DFT results

- gaseous ScCl2(NCMe), name: (acetonitrile)dichloroscandium: ωB97M-V//ωB97X-D3(BJ) (remark: not checked against measurements) AEA (anion rearranges) 3.47 eV
- amorphous 10:1:1 indium-gallium-zinc oxide, In atom (neighbours O at 2.08, 2.11, 2.21 and 2.39 Å; H at 1.80 Å; nearest metal Ga at 3.29 Å; 1.8 Å from the defect) at interstitial H (charge -1; as H on metal; nearest metals In at 1.8 Å, In at 2.7 Å, In at 2.7 Å, In at 3.1 Å and In at 3.1 Å): HSE06 ΔSCF on r2SCAN geometries (remark: not checked against measurements; a learned potential made the glass; usually not the lowest form at this charge; without the cell's charged background, about 0.2 eV higher per unit of positive charge) indium 3d core-level binding energy minus its mean value in the film without defects -0.06 eV